Computed values

We ran r2SCAN meta-GGA on tetragonal LaCoAs2 (P4/nmm, No. 129) and found that its arsenic 4s band centre (filled states only, Fermi level at zero) is -11.13 eV, its per-atom electron population of the occupied As(4p) states is 3.5 and its arsenic 4p band centre (filled states only, Fermi level at zero) is -3.42 eV. We ran r²SCAN shifted to the HSE06 gap on rhombohedral FrRa2Zn2F9 (R3m, No. 160) and found that its direct optical absorption onset E_onset at 1 μm⁻¹ is 7.62 eV, its computed excess of the optical onset over the energy gap is 0.65 eV, its direct optical absorption onset E_onset at 10 μm⁻¹ is 8.54 eV, its direct-transition absorption coefficient α(589 nm) is 0.00 per μm and its ideal solar cell efficiency for a 0.5 μm thick absorber with direct absorption only is 0.0 %. When Ca3Cr2Si3O12 (Ia-3d) is calculated with r²SCAN+U, the absolute value of the nuclear quadrupole coupling constant of chromium is 3.43 MHz, the highest Cr NQR frequency is 1.72 MHz, the electric field gradient (EFG) V_zz at silicon nuclei is -1.45 ×10²¹ V/m², the η_Q(Si) is 0.00, the electric field gradient (EFG) V_zz at oxygen nuclei is 6.86 ×10²¹ V/m² and the η_Q(O) is 0.52. We ran r2SCAN meta-GGA on Ba3Mn2S7 (I4/mmm) and found that its V/N is 23.7 Å^3/atom. When tetragonal Cr2Pd9Sb (P4/mmm, No. 123) is calculated with r2SCAN meta-GGA, the mean Cr Bader volume is 10.9 Å^3, the mean Pd Bader volume is 16.1 Å^3 and the mean Sb Bader volume is 16.6 Å^3. When trigonal ScCu8Au3 (P3m1, No. 156) is calculated with r2SCAN meta-GGA, the ħω_p (intraband, unscreened) is 4.32 eV, the lowest unscreened intraband plasma energy over electric-field directions is 4.09 eV, the plasmonic figure of merit −ε′/ε″ at 633 nm is 0.45, the fraction of incident sunlight absorbed by an opaque specimen is 31 %, the daylight transmittance of a 10 nm film is 26 % and the width of the photon-energy range with hyperbolic dispersion is 0.00 eV. When rhombohedral CoMn3O8 (R-3m, No. 166) is calculated with r²SCAN+U, the average QTAIM charge of Co is 1.66 e, the average QTAIM charge of Mn is 1.99 e and the average QTAIM charge of O is -0.95 e. We ran r2SCAN meta-GGA on cubic Mg11Rh2 (I-43m, No. 217) and found that its λ_dip (reflectance) is 610 nm and its reflectivity at the dip is 63 %. When tetragonal TaRu5Ga4 (P4/mmm, No. 123) is calculated with r2SCAN meta-GGA, the electric field gradient (EFG) V_zz at tantalum nuclei is 12.4 ×10²¹ V/m², the η_Q(Ta) is 0.00, the absolute value of the nuclear quadrupole coupling constant of tantalum is 950 MHz and the highest Ta NQR frequency is 204 MHz. We ran r²SCAN+rVV10 on triclinic KRuH2Cl8 (P-1, No. 2) and found that its per-atom electron population of the occupied K(3p) states is 6.0, its mean energy of the filled potassium 3p states measured from the valence band edge is -11.66 eV, its per-atom electron population of the occupied Ru(4d) states is 6.0, its mean energy of the filled ruthenium 4d states measured from the valence band edge is -3.59 eV, its per-atom electron population of the occupied H(1s) states is 0.4 and its mean energy of the filled hydrogen 1s states measured from the valence band edge is -5.11 eV. We ran r2SCAN meta-GGA on tetragonal LaMg2InGe (I4mm, No. 107) and found that its bulk modulus K is 57 GPa. We ran r²SCAN+rVV10 on cubic K2LiGdCl6 (Fm-3m, No. 225) and found that its density-of-states mass of conduction electrons is 25 m_e, its N_c at 300 K is 3.1e+21 per cm³, its energy of the next same-spin conduction band above the lowest conduction band is 0.06 eV, its ΔE from CBM to opposite-spin CBM is 0.95 eV, its m_h is 2.0 m_e and its valence-band density-of-states effective mass is 7.8 m_e. When orthorhombic YAuSnTe3 (Cmcm, No. 63) is calculated with r²SCAN+rVV10, the CIELAB lightness L* is 77, the a* value is 0.00, the CIELAB b* is -3 and the CIELAB chroma is 3. When Cs3Sb (P63/mmc) is calculated with r²SCAN+rVV10, the V/N is 53.8 Å^3/atom. When triclinic K3GeO3(NH2) (P-1, No. 2) is calculated with r2SCAN meta-GGA, the CBM effective mass is 0.45 m_e. We ran r²SCAN+SOC on Sr4PdTi3O12 (P-1) and found that its hole-band spin splitting is 0.00 meV, its k-linear spin-splitting coefficient of the valence band is 0.00 eV Å, its conduction band spin-splitting energy is 0.00 meV and its conduction-band spin-splitting constant α is 0.00 eV Å. We ran r²SCAN+U on monoclinic MnTcO4F (C2/m, No. 12) and found that its formation energy relative to the convex hull is 37 meV/atom and its theoretical density is 3.46 g/cm³. We ran r2SCAN meta-GGA on orthorhombic Ag3GeF8 (C222, No. 21) (remark: elastically unstable) and found that its theoretical density is 4.52 g/cm³. When monoclinic Ag2TiF7 (C2/c, No. 15) is calculated with r2SCAN meta-GGA, the per-atom electron population of the occupied Ag(4d) states is 9.6, the mean energy of the filled silver 4d states measured from the valence band edge is -1.50 eV, the per-atom electron population of the occupied Ti(3d) states is 1.7, the mean energy of the filled titanium 3d states measured from the valence band edge is -4.70 eV, the per-atom electron population of the occupied F(2p) states is 5.6 and the mean energy of the filled fluorine 2p states measured from the valence band edge is -3.68 eV. We ran r2SCAN meta-GGA on monoclinic Ti6Pt5Ga (C2/m, No. 12) and found that its V/N is 15.4 Å^3/atom. We ran r2SCAN meta-GGA on tetragonal TiAu4 (I4/m, No. 87) and found that its N(E_F) with SOC is 0.41 per eV per atom. When orthorhombic Rb5YO4 (Pmmn, No. 59) is calculated with r²SCAN+rVV10, the density-of-states mass of conduction electrons is 0.47 m_e, the N_c at 300 K is 8.1e+18 per cm³, the splitting between the lowest and second-lowest conduction bands is 1.45 eV, the m_h is 5.0 m_e, the valence-band density-of-states effective mass is 7.3 m_e and the hole effective density of states (Nv) at 300 K is 4.9e+20 per cm³. When monoclinic Ba2PdP (P21/m, No. 11) is calculated with r²SCAN+rVV10, the reflectance at a wavelength of 450 nm is 37 %, the reflectance at a wavelength of 550 nm is 35 %, the reflectance at a wavelength of 633 nm is 39 % and the reflectance at a wavelength of 650 nm is 39 %. When monoclinic C4H10Cl4HfSe2 (P21, No. 4) is calculated with r²SCAN+rVV10, the conduction-band effective mass along b is 16 m_e.